DFT results

r2SCAN gives dimanganese arsenide (P4/nmm, no. 129) (nonmagnetic calculation) a density of states within about 0.2 eV of the Fermi level of 1.091 states/eV per atom.